[revTPSS] IrTi₃Zr₂ (R-3m, #166) (remark: doubtful: it includes the strain energy of another functional's geometry): formation energy = -0.44 eV atom⁻¹
[BEEF-vdW] Cu₂BeSiS₄ (I-42m, #121): formation energy = -0.63 eV atom⁻¹
[r2SCAN] Ba₃B₂Sn₃O₁₂ (P-62m, #189): formation energy = -2.50 eV atom⁻¹
[PET-OMat-S (machine-learned potential)] CoPSe (P213): formation energy = -0.46 eV atom⁻¹
[r2SCAN] InHI (Immm, #71) (remark: doubtful: it relaxed to a cell whose proportions differ from the given one's by over 8%): formation energy = -0.40 eV atom⁻¹
[PET-OMAD-S (machine-learned potential)] Bi₂Zr₂ZnMg (Imma, #74): formation energy = -0.32 eV atom⁻¹
[PET-OMAD-S (machine-learned potential)] MoNb (Fd-3m, #227): formation energy = -0.08 eV atom⁻¹
[AM05] AlGa₂Co₃ (P4/mmm, #123): formation energy = -0.46 eV atom⁻¹